According to PET-OMat-S (machine-learned potential), the neutral v(W) defect in a sheet of tungsten diselenide (36-atom cell, Se-rich) has a formation enthalpy of 2.42 eV.